Simulation summary

Calculations on Ge3Sn in P-6m2 with GGA-PBE yield a bulk modulus of 51 GPa.
With LDA, we obtain for KSbO3 (potassium metaantimonate) in R-3 a bulk modulus of 80 GPa.
Calculations on cubic barium metatitanate with LDA yield a bulk modulus of 194 GPa. When BaTiO3 (Pm-3m) is measured, the bulk modulus is 200 GPa (cubic perovskite).
With PET-OMAD-S+D3(BJ) (machine-learned potential), we obtain for In2TeSe in R3m a bulk modulus of 33 GPa.